Formula & System & Functional & Remark & Result \\
\hline
bare β-Si3N4(0001) & surface N atom (bonded to H and 2 Si; 0.3 Å below the adsorbate-free surface's top heavy atom) beside reacted HF (split into F (on Si) and H (on N)), coverage 0.67 per nm² & PBEsol ΔSCF on r2SCAN+rVV10 geometries & its lab check passed, but had no case like this; the surface is metastable, as it has a lower form; other products may be lower & N 1s binding energy (referenced to the vacuum level of the adsorbate-free surface, calibrated to one measured line) 403.74 eV; N 1s core-level shift with respect to the substrate line 0.93 eV \\
α-cristobalite SiO$_2$(101) with 4.9 Q³ silanols/nm² & N atom (in C7H13N2Zr; bonded to 2 H and Zr; accepting an H bond from O) of the adsorbed product of the step O-Zr(C5H5)(NMe2)2* + NH3 → O-Zr(C5H5)(NH2)(NMe2)* + HNMe2 (earlier: ZrCp(NMe2)3 binds at O-H and loses NMe2 as HNMe2), coverage 0.61 per nm² & r2SCAN ΔSCF on r2SCAN+rVV10 geometries & its lab check passed, but had no case like this; the product may have lower forms & N 1s binding energy (referenced to the vacuum level of the adsorbate-free surface, calibrated to one measured line) 403.36 eV \\